{"formula": "amorphous gallium zinc oxide with an atomic Ga:Zn ratio of 2:1", "case": "Ga atom (bonded to 4 O; 2.63 Å from the defect) at an O vacancy holding one H (charge +1; as H on metal; the missing O was bonded to 2 Ga and 1 Zn; nearest metals Ga at 2.1 Å, Zn at 2.4 Å, Ga at 2.5 Å, Ga at 2.6 Å and Zn at 3.2 Å)", "xc": "HSE06 on r²SCAN geometries", "remark": "such values missed their lab check; a learned potential made the glass", "⁷¹Ga C_Q [MHz]": 19.2}